DFT results

Within PET-MAD-S 1.6 (machine-learned potential), CsAgHfF6 [P312, trigonal] is found to have a bulk modulus K of 23 GPa.
Within GFN1-xTB (tight binding), Ga3BP4 [Pmm2] is found to have a bulk modulus K of 81 GPa.
Nb2Mo2VCr3C4 [I4mm, tetragonal] was studied in SevenNet-0 (machine-learned potential), where its bulk modulus K equals 279 GPa.
Ti6AgGa [P-6m2, hexagonal] was studied in PET-OMat-S (machine-learned potential), where its bulk modulus K equals 109 GPa.
Within PBEsol, K2NbRuO6 [Fm-3m, cubic] is found to have a bulk modulus K of 192 GPa.
Ce2N2Te [P-3m1, trigonal] was studied in PBEsol, where its bulk modulus K equals 102 GPa.
ordered In0.5Ga0.5Sb [Cm, monoclinic] was studied in PBEsol, where its bulk modulus K equals 46 GPa.
SrSc2Te4 [P2/m] was studied in SevenNet-0 (machine-learned potential), where its bulk modulus K equals 29 GPa.
Mg2CdZnSe4 [P-4m2, tetragonal] was studied in PBEsol, where its bulk modulus K equals 52 GPa.
V3AgCu [I4mm, tetragonal] was studied in PET-OMat-S (machine-learned potential), where its bulk modulus K equals 146 GPa.
Within PET-OMAD-S (machine-learned potential), ordered Sc0.8Al0.2N [Immm, orthorhombic] is found to have a bulk modulus K of 210 GPa.
Within MACE-MPA-0 (machine-learned potential), Nb3Mo3AgAl [R3, rhombohedral] is found to have a bulk modulus K of 167 GPa.
Within LDA, HfAuAl [F-43m, cubic] is found to have a bulk modulus K of 144 GPa.
MgPdZn2 [P4/mmm, tetragonal] was studied in PBEsol, where its bulk modulus K equals 105 GPa.
Within rigid-ion Morse (force field), Sr3ZnO4 [Cmmm, orthorhombic] (remark: doubtful: it relaxed to a cell whose proportions differ from the given one's by over 8%) is found to have a bulk modulus K of 73 GPa.
K2CdSnO4 [I-4] was studied in MACE-MPA-0 (machine-learned potential) (remark: doubtful: it relaxed to a cell whose proportions differ from the given one's by over 8%), where its bulk modulus K equals 40 GPa.
Within PET-OMat-S (machine-learned potential), Ag2CdVS2Te2 [Fmm2, orthorhombic] is found to have a bulk modulus K of 45 GPa.
SrLaPt2Ga2 [P-3m1] was studied in HSE06, where its bulk modulus K equals 72 GPa.
Within PBEsol, NbV5N3 [Cm, monoclinic] is found to have a bulk modulus K of 283 GPa.
NaScCdH6 [P-6, hexagonal] was studied in PBEsol, where its bulk modulus K equals 45 GPa.
MgCuAl [I4mm, tetragonal] was studied in PET-MAD-S 1.6 (machine-learned potential), where its bulk modulus K equals 74 GPa.
Mn2NiSi [P4/mmm, tetragonal] was studied in PBEsol, where its bulk modulus K equals 195 GPa.
Within PBEsol, Sc6Ru2Li3Ag [I4mm, tetragonal] is found to have a bulk modulus K of 51 GPa.
Within PBEsol, Ti4PdAg [Cmmm, orthorhombic] is found to have a bulk modulus K of 140 GPa.